DFT results

Formula & Symmetry & Case & Functional & Remark & Result & experimental value \\
\hline
NbFePb$_2$O$_6$ & P4/mmm, tetragonal & - & DFT-r2SCAN & not the ground state & average DOS within approximately ±0.2 eV of the Fermi level 0.103 states/eV per atom; spin polarization around the Fermi energy -57.55 %; maximum atom-resolved spin moment 4.071 μB & PbFe0.5Nb0.5O3 (alloy, rhombohedral perovskite, R3): ordered moment 0.8 μB (polycrystal, for Fe, 77 K, neutron diffraction) \\
ordered TaSi$_{0.5}$Ge$_{0.5}$ & Immm, orthorhombic & - & DFT-r2SCAN & - & average DOS within approximately ±0.2 eV of the Fermi level 0.439 states/eV per atom; ⟨v$_F$⟩ 7.199 10⁵ m/s & - \\
PdCoFe$_2$ & R3m, rhombohedral & constrained to the Fe$_2$CoNi lattice & DFT-PBE & - & average DOS within approximately ±0.2 eV of the Fermi level 1.260 states/eV per atom; ⟨v$_F$⟩ 2.198 10⁵ m/s; spin polarization around the Fermi energy -37.36 %; maximum atom-resolved spin moment 2.603 μB & - \\
NiBNP & P$\bar{6}$m2, hexagonal & under biaxial strain of +2.4% in the (0001) plane & DFT-PBE & - & average DOS within approximately ±0.2 eV of the Fermi level 0.577 states/eV per atom & - \\